Simulation summary

## CaZnO2 (P3m1)
LAK results
relative energy E_rel (reference: I41/amd structure): 78.04 meV atom⁻¹